Simulation summary

## transition state 3 of the Si(OH)F2-OSiH3 + HF2⁻ reaction in water (Si–O scission pathway, cluster model of SiO2), 4 further explicit waters, etchant at 1 mol/L, associative path; at this point: H transfer
B3LYP-D4/C-PCM results
Si-O distance (bond to the leaving group): 1.865 Å
magnitude of the imaginary frequency: 511 cm-1